{"compound": "HfNiGe", "space_group": "Pnma", "method": "DFT-r2SCAN", "volume [Å³ per atom]": 15.1}
{"compound": "manganese selenite", "space_group": "Pnma", "method": "r²SCAN+rVV10", "density [g/cm³]": 4.99, "energy above competing phases [meV/atom]": 109, "cohesive energy [eV/atom]": 4.33}